{"formula": "dissociation of adsorbed HCOOH into adsorbed COOH and H on the Ru(0001) surface precovered with 1.9 MeCp ligands per nm²", "case": "1.59 nm² cell", "xc": "harmonic transition-state theory on r²SCAN+rVV10//rev-vdW-DF2", "remark": "the same calculation in rev-vdW-DF2 missed its lab check on clean surfaces' barriers", "log10 of the forward rate constant in s⁻¹ (200 °C)": 12.8, "log10 of the forward rate constant in s⁻¹ (300 °C)": 12.8, "log10 of the forward rate constant in s⁻¹ (400 °C)": 12.7, "log10 of the backward rate constant in s⁻¹ (300 °C, per site at unit coverages)": 2.7}
{"formula": "the reaction CCO* → CO* + C* on Ir(100)", "xc": "harmonic transition-state theory on optB88-vdW//rev-vdW-DF2", "remark": "the same calculation in rev-vdW-DF2 missed its lab check on barriers", "log10 of the forward rate constant in s⁻¹ (200 °C)": 6.3, "log10 of the forward rate constant in s⁻¹ (300 °C)": 7.4, "log10 of the forward rate constant in s⁻¹ (400 °C)": 8.2, "log10 of the backward rate constant in s⁻¹ (300 °C, per site at unit coverages)": -1.3}
{"formula": "SiH₂CH₃–H bond-breaking step SiH₃CH₃* → SiH₂CH₃* + H* on Si-terminated TaSi₂(101̄2) with 3.9 N(CH₃)₂ nm⁻² preadsorbed", "case": "1.53 nm² cell", "xc": "harmonic transition-state theory on RPBE//rev-vdW-DF2", "remark": "an adsorbed state may be short-lived; the surface itself rearranges; the layer rearranges into a higher form than its reference, and a lower one may exist; getting through the layer probably has a higher barrier; the reactant is unbound in this method, so this means little", "log10 of the forward rate constant in s⁻¹ (200 °C)": 3.7, "log10 of the forward rate constant in s⁻¹ (300 °C)": 4.9, "log10 of the forward rate constant in s⁻¹ (400 °C)": 5.8}
{"formula": "the reaction CH3CHCH* → CH2CHCH* + H* on Al/Cu-terminated η2-CuAl(001) (axes b < c < a)", "xc": "harmonic transition-state theory on RPBE//rev-vdW-DF2", "log10 of the forward rate constant in s⁻¹ (200 °C)": 1.1, "log10 of the forward rate constant in s⁻¹ (300 °C)": 3.0, "log10 of the forward rate constant in s⁻¹ (400 °C)": 4.4, "log10 of the backward rate constant in s⁻¹ (300 °C, per site at unit coverages)": 3.6}
{"formula": "reaction MoCp(NO)* → Mo(NO)* + (Cp)* on Mo(111)", "xc": "harmonic transition-state theory on r²SCAN+rVV10//rev-vdW-DF2", "remark": "the same calculation in rev-vdW-DF2 missed its lab check on barriers", "log10 of the forward rate constant in s⁻¹ (200 °C)": 7.3, "log10 of the forward rate constant in s⁻¹ (300 °C)": 8.2, "log10 of the forward rate constant in s⁻¹ (400 °C)": 8.9}
{"formula": "the reaction Hf(NH)Br3* → HfBr3* + NH* on Hf/N-terminated HfN(100)", "xc": "harmonic transition-state theory on rev-vdW-DF2", "remark": "this method missed its lab check on barriers; only an estimate, as no saddle converged", "log10 of the forward rate constant in s⁻¹ (200 °C)": -13.2, "log10 of the forward rate constant in s⁻¹ (300 °C)": -8.7, "log10 of the forward rate constant in s⁻¹ (400 °C)": -5.6, "log10 of the backward rate constant in s⁻¹ (300 °C, per site at unit coverages)": 10.6}
{"formula": "reaction AlH3(N(CH3)3)* → AlH2(N(CH3)3)* + H* on Al/Ni-terminated NiAl(110) precovered with 0.6 iPr-amd per nm²", "case": "1.64 nm² cell, iPr-amd: N,N'-diisopropylacetamidinate", "xc": "harmonic transition-state theory on optB88-vdW//rev-vdW-DF2", "remark": "the same calculation in rev-vdW-DF2 missed its lab check on clean surfaces' barriers; may be too fast, as any rise to the separated fragments isn't counted", "log10 of the forward rate constant in s⁻¹ (200 °C)": 12.4, "log10 of the forward rate constant in s⁻¹ (300 °C)": 12.5, "log10 of the forward rate constant in s⁻¹ (400 °C)": 12.6, "log10 of the reaction probability per collision from the gas (300 °C, if the layer doesn't block it)": 0.0}
{"formula": "reaction SiH3N(CH3)2* → N(CH3)2* + SiH3* on Ni/Si-terminated NiSi(111) precovered with 1.9 (EtCp) per nm²", "case": "1.54 nm² cell", "xc": "harmonic transition-state theory on optB88-vdW//rev-vdW-DF2", "remark": "the same calculation in rev-vdW-DF2 missed its lab check on clean surfaces' barriers; may be too fast, as any rise to the separated fragments isn't counted", "log10 of the forward rate constant in s⁻¹ (200 °C)": 9.3, "log10 of the forward rate constant in s⁻¹ (300 °C)": 9.9, "log10 of the forward rate constant in s⁻¹ (400 °C)": 10.2}
{"formula": "RhCl(PF₃)₂* dissociation into RhCl(PF₃)* and PF₃* on B-precovered Rh(111) (23.5 B/nm²)", "case": "1.57 nm² cell", "xc": "harmonic transition-state theory on RPBE//rev-vdW-DF2", "remark": "the surface itself rearranges; a bond is so stretched that an adsorbate may be little more than its pieces; the layer rearranges into a higher form than its reference, and a lower one may exist; it may split as it lands; the layer has a lower arrangement that the search missed; the barrier may be far too high, as the path may not begin at the reactant's lowest pose; the search may have missed a lower arrangement of the layer; may be too fast, as any rise to the separated fragments isn't counted", "log10 of the forward rate constant in s⁻¹ (200 °C)": 3.7, "log10 of the forward rate constant in s⁻¹ (300 °C)": 5.4, "log10 of the forward rate constant in s⁻¹ (400 °C)": 6.7}
{"formula": "CH₃C(C)CH* dissociating to CH₂C(C)CH* + H* on Al/Cu-terminated θ-CuAl₂(101)", "xc": "harmonic transition-state theory on rev-vdW-DF2", "remark": "this method missed its lab check on barriers", "log10 of the forward rate constant in s⁻¹ (200 °C)": -0.9, "log10 of the forward rate constant in s⁻¹ (300 °C)": 1.5, "log10 of the forward rate constant in s⁻¹ (400 °C)": 3.2, "log10 of the backward rate constant in s⁻¹ (300 °C, per site at unit coverages)": 5.1}
{"formula": "the reaction Al(CH3)I2* → AlI2* + CH3* on Al-terminated D023-ZrAl3(110)", "xc": "harmonic transition-state theory on r²SCAN+rVV10//rev-vdW-DF2", "remark": "the same calculation in rev-vdW-DF2 missed its lab check on barriers", "log10 of the forward rate constant in s⁻¹ (200 °C)": 12.5, "log10 of the forward rate constant in s⁻¹ (300 °C)": 12.5, "log10 of the forward rate constant in s⁻¹ (400 °C)": 12.6, "log10 of the backward rate constant in s⁻¹ (300 °C, per site at unit coverages)": 11.9, "log10 of the reaction probability per collision from the gas (300 °C)": 0.0}
{"formula": "elementary step CH₃CH₂CHC* + * → CH₃CHCHC* + H* on Pt(111)", "xc": "harmonic transition-state theory on rev-vdW-DF2", "remark": "this method missed its lab check on barriers", "log10 of the forward rate constant in s⁻¹ (200 °C)": 5.9, "log10 of the forward rate constant in s⁻¹ (300 °C)": 7.2, "log10 of the forward rate constant in s⁻¹ (400 °C)": 8.2, "log10 of the backward rate constant in s⁻¹ (300 °C, per site at unit coverages)": 7.0}
{"formula": "the reaction SiCl4* → SiCl3* + Cl* on Co/Si-terminated CoSi(100) precovered with 1.9 (Cp) per nm²", "case": "1.56 nm² cell", "xc": "harmonic transition-state theory on RPBE//rev-vdW-DF2", "remark": "DFT didn't follow the whole path; may be too fast, as any rise to the separated fragments isn't counted; the reactant is unbound in this method, so this means little", "log10 of the forward rate constant in s⁻¹ (200 °C)": 5.6, "log10 of the forward rate constant in s⁻¹ (300 °C)": 6.8, "log10 of the forward rate constant in s⁻¹ (400 °C)": 7.7}
{"formula": "H elimination from adsorbed cyclo[CCHCHCHCH] to adsorbed cyclo[CCCHCHCH] plus adsorbed H on the Al-terminated Ni₂Al₃(101̄1) surface", "xc": "harmonic transition-state theory on optB88-vdW//rev-vdW-DF2", "remark": "the same calculation in rev-vdW-DF2 missed its lab check on barriers; the barrier may be far too high, as the path may not begin at the reactant's lowest pose", "log10 of the forward rate constant in s⁻¹ (200 °C)": -0.2, "log10 of the forward rate constant in s⁻¹ (300 °C)": 2.1, "log10 of the forward rate constant in s⁻¹ (400 °C)": 3.7, "log10 of the backward rate constant in s⁻¹ (300 °C, per site at unit coverages)": -2.5}
{"formula": "the reaction Mo(N(CH3)2)4* → Mo(CH3NCH2)(N(CH3)2)3* + H* on Si-terminated tetragonal MoSi2(112) precovered with 4.8 H per nm²", "case": "1.65 nm² cell", "xc": "harmonic transition-state theory on rev-vdW-DF2", "remark": "this method missed its lab check on clean surfaces' barriers; the surface itself rearranges; may be too fast, as any rise to the separated fragments isn't counted", "log10 of the forward rate constant in s⁻¹ (200 °C)": 4.8, "log10 of the forward rate constant in s⁻¹ (300 °C)": 6.3, "log10 of the forward rate constant in s⁻¹ (400 °C)": 7.4}
{"formula": "AlH(CH₃)₂* → AlH(CH₃)* + CH₃* on the (110) face of IrAl, Al/Ir-terminated, with 9.8 F nm⁻² preadsorbed", "case": "1.02 nm² cell", "xc": "harmonic transition-state theory on r²SCAN+rVV10//rev-vdW-DF2", "remark": "the same calculation in rev-vdW-DF2 missed its lab check on clean surfaces' barriers; the surface itself rearranges; the layer rearranges into a higher form than its reference, and a lower one may exist; an adsorbed state may be short-lived; it may split as it lands; the layer has a lower arrangement that the search missed; the saddle has no imaginary mode on a rigid slab; the search may have missed a lower arrangement of the layer; may include a further rebuilding of the surface", "log10 of the forward rate constant in s⁻¹ (200 °C)": 9.9, "log10 of the forward rate constant in s⁻¹ (300 °C)": 10.4, "log10 of the forward rate constant in s⁻¹ (400 °C)": 10.7}